Computed values

Calculations on trigonal InGaAl₄N₆ (indium gallium aluminum nitride) in P3m1 (+2.4% (112̄0) biaxial strain) with GGA-PBEsol yield a calculated E_g^dir of 1.092 eV.